Formula	Space group	System	Functional	Remark	Result
SnO2 (P42/mnm) doped on the O site at an atomic ratio Se/(Se + O) = 1.04% (5.7×10²⁰ cm⁻³)	-	supercell with periodic neutral dopants, lattice constants from r2SCAN for the undoped host, m site, no spin-orbit	LAK on r2SCAN geometries	not checked against measurements; another form is close in energy, and other methods may prefer it	calculated ⟨E_IB⟩ − E_V of the lowest gap impurity band 0.17 eV; calculated bottom of the lowest dopant-induced band in the gap, with respect to the VBM 0.12 eV; calculated E_IB,top − E_VBM for the lowest in-gap impurity band 0.23 eV; fractional occupation of the lowest impurity band within the gap 100 %; fraction on Se of the lowest impurity band in the gap 23 %; fraction on the neighbours of Se of the lowest impurity band in the gap 10 %
cubic Zn4SeS3	P-43m	Mn(Zn) defect, ordered phase of the alloy	DD-RSH-CAM	this method missed its lab check	single stable charge state of the dopant 0.00 e
gas-phase protolysis WH(CH3O)Cp2 + CH3OH → W(CH3O)2Cp2 + H2	-	-	PW6B95-D3(BJ)//ωB97X-D3(BJ)	the same calculation in ωB97M-V missed its lab check on transition metals' reaction enthalpies	enthalpy change from reactants to products at 298 K -1.0 kJ/mol
Rh	Fm-3m	solute Ru on the (111) surface, unreconstructed, with the B step (close-packed, with a triangular microfacet), on the vicinal (332) surface with terraces 12.3 Å wide, one Ru per 8.0 Å of step, relative to Ru in place of a top-layer Rh atom in the terrace's middle	LDA on rescaled PBEsol geometries	not checked against measurements	site energy for substitution of a step-edge Rh atom 0.11 eV; site energy for substitution of a top-layer Rh atom at the foot of the step -0.24 eV; E_site (solute adatom attached to the step, μ_Rh = E_bulk per atom) 0.98 eV; site energy as a terrace adatom (extra Rh atom referenced to the bulk) 2.06 eV
amorphous oxide with a metal composition of In:Ga:Zn = 10:1:1	-	O atom (neighbours Zn at 1.88 Å (which has 3 O), In at 2.18 Å (5 O), In at 2.29 Å (6 O), In at 2.36 Å (6 O); 2.85 Å from the defect) at an O vacancy (charge +2; the missing O was bonded to 2 In and 1 Zn; nearest metals In at 2.4 Å, Zn at 2.5 Å, In at 2.6 Å, In at 3.3 Å and In at 3.6 Å)	r2SCAN with half a core hole	such values missed their lab check; a learned potential made the glass; the structure isn't a minimum in HSE06; includes a lasting rearrangement of the glass	O K-edge absorption onset shift relative to the same atom without the defect -0.68 eV; O K-edge XAS centroid shift vs. the same atom in the defect-free structure -0.21 eV
β-Si3N4	P63/m	Pd(Si) defect, charge +1, spin 1/2, about Cs symmetry, nucleus: Pd with 4 N at 1.83 to 1.98 Å, part of the defect and with the most spin	r2SCAN on HSE06 geometries	transition-metal guests' couplings missed their lab check; the orbital term is left out, and may be large	¹⁰⁵Pd axial hyperfine constant b (with A∥ = a + 2b) 15.0 MHz
amorphous Ga-Zn oxide (Ga:Zn = 1:5)	-	O atom (bonded to 1 Ga and 2 Zn; 2.79 Å from the defect) at an O vacancy (charge 0; the missing O was bonded to 4 Zn; nearest metals Zn at 1.5 Å, Zn at 1.8 Å, Zn at 1.9 Å, Zn at 2.5 Å and Zn at 3.3 Å)	r2SCAN meta-GGA	not checked against measurements; a learned potential made the glass; with the core hole its sign may differ	initial-state oxygen 1s core-electron binding energy minus its mean value in the film without defects 0.18 eV; initial-state chemical shift of the O 1s XPS binding energy from the same atom's defect-free value 0.32 eV
Si2H6 adsorbed on Si-terminated IrSi(011) (axes b < a < c) precovered with 2.5 CH2CHCH2 per nm²	-	simulation cell of 1.57 nm² in the surface plane	rev-vdW-DF2	this method missed its lab check on clean surfaces; it may split as it lands	E_ads (negative if bound) -0.35 eV
cubic Mo	Im-3m	freestanding 4.91-nm-thick (110)-oriented thin film, 22-atomic-layer-thick film	PBEsol on rescaled r2SCAN geometries	this method missed its lab check on elements' work functions	WF 4.67 eV
B_Ge at a Ge dangling-bond site backed by three Ge atoms near the Ge(001)/Al2O3 interface	-	0.5 Å inside the Ge from interface 2, where its bottom (001) surface meets Al2O3	HISS	one site in one model; shallow levels aren't counted	stable charge state at the Ge VBM 0.00 e; charge state of lowest formation energy at the Ge conduction band minimum -1 e
clean GaAs(110) slab	-	O atom (in CH3O; bonded to C, and to Ga of the surface) of the adsorbed product of the step MeOH → OMe* + H* (MeOH dissociates at a bond to H), surface coverage 0.74 nm⁻²	r2SCAN ΔSCF on r2SCAN+rVV10 geometries	its lab check passed, but had no case like this; the product may have lower forms	O 1s binding energy (referenced to the vacuum level of the adsorbate-free surface, calibrated to one measured line) 535.12 eV
c-In2O3	-	Tc(In) defect, 6-fold O-coordinated In site, mean distance 2.19 Å, total magnetic moment 2 μB for q = +2 and 3 μB for q = +1, metastable configuration for q = +1	HSE06 hybrid DFT	-	(+2/+1) double donor level above the valence band 1.63 eV; (+2/+1) double donor level below the conduction band 0.97 eV